ωB97X-D3(BJ) run on product complex of the gas-phase abstraction Sb(N(CH3)2)3 + O → Sb(CH3NCH2)(N(CH3)2)2 + OH, triplet multiplicity finished: C–H distance (bond broken in the reaction) = 2.49 angstrom, Mayer bond index of the C-H bond that the reaction cleaves = 0.06, d(O–H) for the bond formed by the reaction = 0.97 angstrom, Mayer bond order of the new O–H bond made by the reaction = 0.93